Within r2SCAN, the Y-Ni-Ag compound YNiAg [Cmcm] is found to have a net magnetic moment of 0.00 μB per atom.

Within HSE06, CsPrZnTe<sub>3</sub> (cesium praseodymium zinc telluride) [Cmcm] (remark: 4f levels left out) is found to have a calculated least direct gap of 2.07 eV. When CsPrZnTe3 (Cmcm) is measured, the band gap is 2.12 eV (orthorhombic, approximate).

Within HSE06, CsCd<sub>4</sub>As<sub>3</sub> (cesium cadmium arsenide) [P4/mmm] is found to have a calculated least direct gap of 0.84 eV.

Y<sub>4</sub>HfN<sub>5</sub> (yttrium hafnium nitride) [I4/m] was studied in r2SCAN, where its calculated band gap equals 0.00 eV.

Interstitial Ga in CdZnGe2P4 [I-4] was studied in the study of a defect (r2SCAN, against HSE06's band edges), where its defect's formation energy in mid-gap, under the growth that favours it equals 3.53 eV and its interstitial's formation energy in mid-gap, from its element equals 2.80 eV.

Within r2SCAN, Sn3WO6 [R-3] is found to have a formation energy of -1.65 eV per atom.

a Sc<sub>8</sub>Sb<sub>4</sub>S<sub>3</sub>(01-12) slab [R-3m] was studied in r2SCAN, where its surface energy equals 0.55 J/m².

Within r2SCAN+rVV10, BaCu<sub>3</sub>Sb<sub>2</sub> (barium copper antimonide) [C2/m] is found to have a bulk modulus of 57 GPa.

A (100)-oriented surface of Zn<sub>2</sub>Sn<sub>3</sub>O<sub>8</sub> (zinc tin oxide) [C2/m] was studied in r2SCAN, where its ionization potential equals 7.41 eV.

Within r2SCAN, a (116)-oriented surface of Mn-Ni compound MnNi<sub>2</sub> [I4<sub>1</sub>/amd] (remark: on (116), O next to Mn, H to Mn and Ni) is found to have a barrier to splitting adsorbed H2O in r2SCAN of 0.68 eV, a barrier to splitting gaseous H2O in r2SCAN of 0.12 eV and a transition-state energy for splitting H2O in r2SCAN of 0.117 eV.

Within r2SCAN, a (01-12)-oriented surface of Li-Mg-Hg compound Li<sub>4</sub>MgHg [P-3m1] is found to have a surface energy of 0.68 J/m².

Within r2SCAN, the (11-20) surface of Ca4RuO6 [R-3c] is found to have an adsorption energy of H by r2SCAN of -0.47 eV, an adsorption energy of NH3 by r2SCAN of -0.90 eV and an adsorption energy of H less that of NH3 by r2SCAN of 0.42 eV.

Within DD-r2SCANH with spin-orbit coupling, AgMg<sub>2</sub>AlS<sub>4</sub> (silver magnesium aluminum sulfide) [Pmn2<sub>1</sub>] is found to have a calculated band gap of 4.69 eV.

Within r2SCAN, a (10-12)-oriented surface of BaCuP (barium copper phosphide) [P6<sub>3</sub>/mmc] is found to have a work function of 2.60 eV.

Within HSE06, Ag2CuSbSe4 [I-4] is found to have a calculated least direct gap of 0.28 eV and a calculated band gap with spin-orbit coupling of 0.22 eV.

a half-Heusler PrPtBi(110) slab was studied in r2SCAN+rVV10, where its surface energy equals 1.22 J/m².

β-LiAsSe<sub>2</sub> was studied in r2SCAN, where its net magnetic moment equals 0.00 μB per atom.

Within r2SCAN, interstitial H in L12 LaPd3 [Pm-3m] is found to have a binding energy of one added H atom of 0.09 eV, a volume that one added H atom takes up of 4.2 Å³ and a change of the cell's net moment with one H atom added of 0.00 μB.

A (110)-oriented surface of Pd<sub>4</sub>B (palladium boride) [C2/c] was studied in r2SCAN, where its work function equals 4.66 eV.

Within r2SCAN+rVV10, tetragonal Ag2HgSnTe4 [I-4] is found to have a mean surface energy of the equilibrium shape of 0.357 J/m², a share of the equilibrium shape on its main form of face of 67 %, a flatness of the equilibrium shape of 1.02, an elongation of the equilibrium shape of 1, a sphericity of the equilibrium shape of 0.92 and a formation energy of a 5 nm particle of -0.047 eV per atom.

Gd<sub>3</sub>InMo<sub>6</sub>O<sub>24</sub> (gadolinium indium molybdenum oxide) [P1] was studied in HSE06, where its calculated band gap with spin-orbit coupling equals 4.52 eV.

ScTiB<sub>4</sub> (scandium titanium boride) [P6/mmm] was studied in r2SCAN, where its density equals 4.07 g/cm³, its energy above competing phases equals 2 meV/atom, its cohesive energy equals 6.59 eV/atom and its states at Fermi level equals 0.24 per eV per atom.

Within r2SCAN+U, Mn2O(PO4) [C2/c] is found to have a formation energy of -2.30 eV per atom.

Within r2SCAN+rVV10, the (110) surface of RhSe2Cl7 [P21/c] is found to have a surface energy of 0.15 J/m².

Within r2SCAN, CrB-type YGe [Cmcm] is found to have a formation energy of -0.98 eV per atom.

Within r2SCAN+rVV10, Ti<sub>5</sub>TaN<sub>6</sub> (titanium tantalum nitride) [C2/m] is found to have a density of 7.24 g/cm³, an energy above competing phases of 38 meV/atom, a cohesive energy of 7.02 eV/atom and a states at Fermi level of 0.42 per eV per atom.

Within RPA, on RPBE's structures, a (001)-oriented surface of VNiB (vanadium nickel boride) [Pnma] (sites: 2) is found to have an adsorption energy of CO in the RPA of -1.74 eV.

CuRh2O4 [I41/amd] was studied in r2SCAN, where its density equals 7.27 g/cm³, its energy above competing phases equals 19 meV/atom, its cohesive energy equals 4.59 eV/atom and its states at Fermi level equals 0.33 per eV per atom.

Within r2SCAN, SrCu<sub>2</sub>S<sub>2</sub> (strontium copper sulfide) [I4<sub>1</sub>/amd] is found to have a volume of 22.1 Å³ per atom.

Ag<sub>18</sub>ZnN<sub>6</sub>Se<sub>5</sub>O<sub>18</sub> [P1] was studied in r2SCAN, where its formation energy equals -0.05 eV per atom.

magnesium zirconium trioxide (MgZrO<sub>3</sub>) [R3c] was studied in HSE06 (on a learned potential's structures, which DFT didn't relax again where its forces were small, with any size correction from that potential's own relaxations, and in HSE06's lattice), where its migration barrier for interstitial Cu along the easiest path, by HSE06 equals 1.495 eV.

Within r2SCAN, SrGeTeO<sub>6</sub> [P312] is found to have a formation energy of -1.97 eV per atom.